a-SiO₂ surface covered with fluorine at 4.1 atoms/nm², tricarbonyl(trimethylenemethane)ruthenium adsorbed, 1.45 nm² of surface per supercell by transition-state theory on HSE06-D3(BJ)//r2SCAN+rVV10 (remark: not checked against measurements; one patch of a glass that a learned potential made; the slab has a lower form) → Arrhenius Ea for molecular desorption at 250 °C 0.66 eV, log10(k_des/s⁻¹) for molecular desorption at 150 °C 9.4, log10(k_des/s⁻¹) for molecular desorption at 250 °C 10.9, log10(k_des/s⁻¹) for molecular desorption at 350 °C 11.9, log10(k_des/s⁻¹) for molecular desorption at 450 °C 12.6
the gas-phase ion-pair formation e⁻ + SiEtCl3 → SiCl3⁻ + C2H5⁺ + e⁻ by ωB97M-V//ωB97X-D3(BJ) (remark: not checked against measurements) → reaction threshold energy from thermochemistry at 0 K 8.90 eV
all-amorphous Al₂O₃-on-Si₃N₄ stack, Si atom (bonded to 3 O at 1.61 to 1.72 Å and 1 N at 1.62 Å; 0.6 Å into the amorphous Si3N4 from the interface) in a stack by PBEsol ΔSCF on HSE06 geometries (remark: atoms' shifts narrowly missed their lab check; one small model of the interface; the frozen core made Si's shifts 12% too large in test molecules) → Si 2p BE shift (reference: mean peak position inside the amorphous Si₃N₄ film) 1.87 eV, initial-state (IS) term of the Si 2p core-level shift (CLS) with the mean line inside the amorphous Si₃N₄ taken as zero 1.48 eV, final-state screening component of the Si 2p XPS shift from the mean line in the bulk-like region of the amorphous Si₃N₄ 0.39 eV
gas-phase reaction Bi(OEt)3 → BiH(OEt)2 + MeCHO by CCSD(T)//PBE0-D3(BJ) (remark: not checked against measurements) → reaction enthalpy change, ΔH_rxn (298 K) 106.0 kJ mol⁻¹